According to PBEsol on HSE06 geometries, As on the O site in monoclinic gallium oxide (charge +2, spin 1/2, on the O site with 3 Ga at a mean 1.91 Å, about C1 symmetry, nucleus: O with 1 As at 1.83 Å and 2 Ga at 1.93 to 2.13 Å, 1.83 Å from the atom with the most spin) (remark: this charge is never the stable one) has a ¹⁷O isotropic hyperfine coupling constant of -3.52 MHz, an anisotropic part b of the ¹⁷O hyperfine interaction (A∥ = a_iso + 2b) of -10.2 MHz, an e²qQ/h for ¹⁷O of -5.84 MHz and a local spin population from Voronoi analysis of 0.057 electrons.
At the RPBE ΔSCF on r²SCAN+rVV10 geometries level, a C atom (bonded to 3 H and Ga, and to Ru of the surface; one of 3 alike) of intact adsorbed GaMe3 on clean Ru(0001) (coverage 0.99 per nm²) (remark: not checked against measurements; at best metastable, as a reacted form is lower) shows a chemical shift ΔE_b of the C 1s core level, vacuum-referenced by adding the adsorbate-free surface's work function, relative to C bound to 3 H and Ga in an isolated Ga(CH3)3 molecule of -1.24 eV.
At the transition-state theory on r²SCAN+rVV10 level, tetrakis(dimethylamido)hafnium adsorbed on amorphous TiO2 film surface with an areal OH density of 4.1/nm² (1.46 nm² cell) (remark: not checked against measurements; one patch of a glass that a learned potential made) shows an activation energy of non-dissociative desorption at 250 °C (Arrhenius) of 2.32 eV, a log10(ν_des / s⁻¹) for desorption of the intact molecule at 250 °C of 24.6, a lg(k_des/s⁻¹), molecular desorption, T = 150 °C of -3.0, a lg(k_des/s⁻¹), molecular desorption, T = 250 °C of 2.3, a lg(k_des/s⁻¹), molecular desorption, T = 350 °C of 5.8 and a lg(k_des/s⁻¹), molecular desorption, T = 450 °C of 8.4.
According to r²SCAN ΔSCF on r²SCAN+rVV10 geometries, an S atom (in F4S, which has no bond to the surface; bonded to 4 F) of reacted SF6 (split into F4S (with no bond to the surface) and 2 × F (on Ti)) on TiN(111) with a mixed O/OH termination (O:OH = 2:1) filling all sites of the next N layer (coverage 1.08 per nm²) (remark: not checked against measurements; an idealized termination; other products may be lower; a charge-transfer final state, so the main line may lie higher) has a work-function-corrected S 2p3/2 binding energy shift vs. S with 6 bonded F neighbours in SF6 vapour (Φ of the adsorbate-free surface added) of -8.19 eV and a screening contribution to the S 2p3/2 binding energy shift with respect to S bound to 6 F in gaseous SF6, with the work function of the adsorbate-free surface added of -3.95 eV.
At the DFT-PBEsol level, the Σ5 (110)/(7-10)[001] asymmetric tilt grain boundary in bcc Ta (remark: the same calculation in r2SCAN missed its lab check; may depend on the cell's size) shows a grain boundary energy of 1.602 J/m².
At the harmonic transition-state theory on RPBE//rev-vdW-DF2 level, the reaction Mo(N(CH3)2)4* → Mo(N(CH3)2)3* + N(CH3)2* on Si-terminated tetragonal MoSi2(112) precovered with 6.1 Cl per nm² (1.65 nm² cell) (remark: the surface itself rearranges; includes a transfer of charge that depends on the cell, and is probably overstated; the layer rearranges into a higher form than its reference, and a lower one may exist; the search may have missed a lower arrangement of the layer; may include a further rebuilding of the surface; may be too fast, as any rise to the separated fragments isn't counted) shows a base-10 logarithm of the forward reaction rate constant in s⁻¹ at 200 °C of -49.8, a base-10 logarithm of the forward reaction rate constant in s⁻¹ at 300 °C of -39.9 and a base-10 logarithm of the forward reaction rate constant in s⁻¹ at 400 °C of -32.9.
At the DFT-r2SCAN level, Al-doped 4H-SiC (P6₃mc, 1.0×10²¹ cm⁻³, 2.08% of Si sites substituted) (periodic array of neutral dopants, site beside 4 C (hexagonal), at the undoped r2SCAN lattice, site symmetry 3m, no spin-orbit coupling) (remark: not checked against measurements; another form is close in energy, and other methods may prefer it) shows a Fermi level position below the VBM in a rigid-band model of the undoped host with the same number of holes of 0.163 eV and a DOS at the Fermi level in the rigid-band approximation (undoped host, same hole density) of 9.3e+21 per eV per cm³.
At the DFT-r2SCAN level, one Cl atom replacing one O atom in a-InGaZnO4 (at an O site originally bonded to Ga at 1.83 Å, In at 2.11 Å, In at 2.18 Å, In at 2.27 Å, Fermi level at the conduction band minimum, against ½Cl2 and ½O2) (remark: a learned potential made the glass; not checked against measurements; one site in one model; a lower form of another sort isn't counted) shows a ΔE_f (charge +1) of 2.70 eV.
According to CCSD(T)//ωB97X-D3(BJ), the gas-phase electron-impact dissociative ionization TiO(OH) + e⁻ → OH⁺ + TiO + 2e⁻ (remark: not checked against measurements; some of this molecule's thresholds have a large triples correction) has a thermochemical onset at 0 K of 17.62 eV.
At the ωB97M-V//ωB97X-D3(BJ) level, dissociative electron attachment to gas-phase TiS producing Ti⁻ and S (remark: not checked against measurements) shows a thermochemical onset at 0 K of 4.32 eV.
At the RPBE + Boltzmann transport level, Mo2CoB2 (Immm) (remark: the same calculation in r2SCAN missed its lab check) shows a ρ_ph along the a axis at 295 K of 21.5 μΩ cm, a ρ_b(295 K), phonon-limited of 16.9 μΩ cm, an electron-phonon resistivity at 295 K along [001] of 28.1 μΩ cm and a direction-averaged phonon-limited resistivity at 295 K of 21.2 μΩ cm.
At the ωB97M-V//ωB97X-D3(BJ) level, the gas-phase dissociative electron attachment e⁻ + BMe(OMe)2 → BMe(OMe) + OCH3⁻ (remark: not checked against measurements) shows a thermochemical onset at 0 K of 4.29 eV.
At the DFT (LDA) level, Pca2₁ ZrO2 with 3.12% Mg on cation sites, compensated by vacancies on 1.56% of O sites ((001) film at -2% biaxial strain, one quasi-random Zr31MgO63 cell, uniform polarization reversal with oxygen crossing the cation planes, through Pbcm) (remark: the same calculation in r2SCAN+rVV10 missed its lab check; real films switch at far lower fields) shows an intrinsic coercive field from the maximum slope of the switching path, forward of 14.6 MV/cm and a backward-switching intrinsic E_c, from the steepest gradient of the energy–polarization path of 14.6 MV/cm.
At the B3LYP-D4/C-PCM with no outer waters level, [Ag(C3H4N2)(OH)]⁰(aq) (linear, singlet, ligand bound by 1 ring N, protonated at ring N; ligand, in any protonation state: pyrazole) shows a distance from the most positive H to its bonded N atom of 1.018 Å, a ZPE of 222.2 kJ mol⁻¹ and a CN(Ag) of 2.
At the rev-vdW-DF2 level, CH2NH2 adspecies on the Si-terminated (011) surface of IrSi (cell axes b < a < c) shows a d_min(C–Ir), adsorbate C to surface Ir of 2.14 Å, a d_min(N–Si), adsorbate N to surface Si of 1.92 Å, an intra-adsorbate C–H bond length of 1.10 Å, an intra-adsorbate C–N bond length of 1.52 Å and an intra-adsorbate N–H bond length of 1.03 Å.
According to RPBE//rev-vdW-DF2, a (10-11)-oriented surface of WAl5 (P6_322) (outer planes as cut: Al/Al/W/Al at depths of 0.0/0.3/0.6/1.0 Å) (remark: not checked against measurements) has a γ_surf (at mid-range chemical potentials) of 1.9 J/m².
At the DFT-HSE06 level, C on the N site in w-aluminum nitride (charge +1, spin 1, about C1 symmetry, nucleus: N with 4 Al at 1.87 to 1.91 Å, 3.09 Å from the atom with the most spin, mean of 3 alike) shows an a_iso(¹⁴N) of 2.10 MHz, a ¹⁴N dipolar HFCC A_dip (A∥ = A_iso + 2A_dip) of 1.90 MHz, a quadrupolar coupling constant C_Q for nitrogen-14 of 0.45 MHz, an asymmetry of the EFG tensor of 0.54, a local spin population from Voronoi analysis of 0.064 electrons and a s contribution to the site's PAW-sphere spin magnetisation of 0.002 electrons.
At the DFT-r2SCAN level, wurtzite AlN with Zn on 33.3% of the cation sites and V on 16.7% of the cation sites (stress-free, one quasi-random Al24Zn16V8N48 cell, uniform polarization reversal through the layered hexagonal structure) (remark: the same calculation in r2SCAN+rVV10 missed its lab check; real films switch at far lower fields) shows an intrinsic coercive field from the maximum slope of the switching path, forward of 21.3 MV/cm and a backward-switching intrinsic E_c, from the steepest gradient of the energy–polarization path of 21.5 MV/cm.
According to PBE0-D3(BJ)//ωB97X-D3(BJ), Br-atom loss on electron ionization of gaseous SiClBr (products: SiCl⁺ + Br + 2 e⁻) (remark: not checked against measurements) has a thermochemical onset at 0 K of 11.18 eV.
According to HSE06 on r²SCAN geometries, an In atom (bonded to 6 O at 2.11 to 2.29 Å) in amorphous In-Ga-O with In:Ga = 1:1 (defect-free, quenched sample 4) (remark: such values missed their lab check, which had only other elements; a learned potential made the glass; the sign means little, as η is near 1) has a nuclear quadrupole interaction constant C_Q(¹¹⁵In) of -183 MHz.
At the ωB97M-V//ωB97X-D3(BJ) level, the product complex of the gas-phase ligand exchange WF6 + Zn(C2H5)2 → W(C2H5)F5 + Zn(C2H5)F (singlet) (remark: not checked against measurements) shows a H_rel (298 K, separated reactants as zero) of -64.0 kJ mol⁻¹.
At the ωB97M-V/SMD//B3LYP-D4 level, Ga-O cleavage by HCl(aq) in a model of Ga silicate (cluster: [Ga(OH)3-OSi(OH)3]⁻) (3 further explicit waters, etchant at 1 mol/L, its parts already together, a path on which the metal first binds the new group) (remark: this method missed its lab check; the change with temperature is unreliable; the metal has fewer neighbors than in many solids, so may react far more easily than its film; the metal may hold too few waters; ωB97M-V's barriers on metals are below measured ones; forms with a further bridge, which can be much lower, were left out) shows a maximum Gibbs energy rise from the reactants or any minimum to a later transition state at 80 °C of 44.4 kJ mol⁻¹ and a base-10 logarithm of the per-bond Eyring rate in s⁻¹ at 80 °C and a pre-associated etchant concentration of 1 mol L⁻¹ of 6.3.
At the LC-ωPBE level, a Si DB backed by three C atoms near the 4H-SiC(0001)/Al2O3 interface (0.9 Å into the 4H-SiC from interface 1, the Si face, (0001), of 4H-SiC against Al2O3, total charge 0, reaction: Si• + H2 → Si-H + H) (remark: one path at one site in one model; the end was held apart, and is no minimum; the same calculation in HSE06 missed its lab check) shows a FS energy referenced to the separated reactants, neutral dangling bond and gas-phase H2 of 1.12 eV.
At the r²SCAN-D4//ωB97X-D3(BJ) level, the reactant complex of the gas-phase ligand exchange SiHCl3 + Al(C2H5)3 → SiHCl2CH2CH3 + Al(C2H5)2Cl (singlet) (remark: not checked against measurements) shows a H_rel (298 K, separated reactants as zero) of -20.7 kJ mol⁻¹.
At the r²SCAN ΔSCF on r²SCAN+rVV10 geometries level, a Si atom (bonded to 2 Cl, and to 3 Cu of the surface) of intact adsorbed SiCl2 on clean Cu(111) (coverage 1.14 per nm²) (remark: its lab check passed, but had no case like this; at best metastable, as a reacted form is lower) shows a Si 2p3/2 binding energy (referenced to the Fermi level, calibrated to one measured line) of 100.38 eV.
According to HSE06 + transition-state theory with a kT/h prefactor, Si dangling bond with two Si and one O back bonds near the interface of Si(001) with a Hf0.5Zr0.5O2/SiO2 stack (0.6 Å into the Si from interface 1, the upper (001) face of Si against SiO2, total charge 0, reaction: Si• + H2 → Si-H + H) (remark: one path at one site in one model; the released atom ends up bonded, not free; this method missed its lab check) has an order of magnitude, log10(k/s⁻¹), of the forward rate with zero-point vibrational energy correction at 125 °C of 3.3, an order of magnitude, log10(k/s⁻¹), of the forward rate with zero-point vibrational energy correction at 400 °C of 7.4, a log10(k_reverse [s⁻¹]) at 125 °C, incl. ZPE of 5.5 and a log10(k_reverse [s⁻¹]) at 400 °C, incl. ZPE of 8.8.
At the PBE0-D3(BJ)//ωB97X-D3(BJ) level, the gas-phase reaction SiH(CH3)3 + N2H4 → SiH(CH3)2(NHNH2) + CH4 shows a reaction enthalpy ΔH_r (298 K) of -54.9 kJ mol⁻¹.
At the DFT-PBEsol level, interstitial H at the coincidence interface of Si-terminated NiSi2(111) with Ti-terminated TiN(111) (one solute atom per 0.88 nm², matched at 7:12 surface cells, rotated by 10.9°, TiN strained by -2.8% and -2.8%) (remark: not checked against measurements; an idealized interface, with no sites tried inside the TiN) shows a minimum segregation energy over all sites, referenced to an interstitial site in bulk NiSi2 (negative = attractive) of -1.74 eV.
According to rev-vdW-DF2//r²SCAN+rVV10, RuCp2 adsorbed on hydroxylated bixbyite In2O3(111), with 3.4 bridging OH per nm² (coverage 0.56 per nm², intact) (remark: not checked against measurements) has a binding energy to the surface (negative if bound) of -0.73 eV.
At the DD-r²SCAN level, a nitrogen–gallium divacancy in wurtzite gallium nitride (P6_3mc) (in its lowest form at each charge) (remark: not checked against measurements) shows a relaxation volume ΔV_rel of the 0 charge state of 7.7 Å^3, a slope of the defect formation energy versus biaxial strain in the (001) plane (tensile positive) for charge state 0 of -158 meV/%, a dE_f/dε for uniaxial stress ∥ [100] (ε > 0 in tension, q = 0, min. over orientations) of -73 meV/% and a dE_f/dε for uniaxial stress ∥ [100] (ε > 0 in tension, q = 0, max. over orientations) of -43 meV/%.
According to r²SCAN+rVV10, monoclinic (P21/c) Hf0.5Zr0.5O2 with Ca on 3.12% of the cation sites, compensating vacancies on 1.56% of the O sites and uncompensated vacancies on 1.56% of the O sites (stress-free, one quasi-random Zr16Hf15CaO62 cell) (remark: not checked against measurements) has a pseudocubic short-axis length of 5.119 Å, a middle pseudocubic lattice parameter of 5.207 Å and a largest pseudocubic lattice parameter of 5.286 Å.
According to PBE0-D3(BJ)/SMD//B3LYP-D4 with 12 explicit outer waters, the aqueous half-reaction [SnCl2(OH)2(H2O)2] + 2 H⁺ + 2 e⁻ ⇌ [SnCl2(H2O)2] + 2 H2O (remark: the method's mean absolute error on like measurements is 0.19 V) has an E° vs SHE of 0.24 V.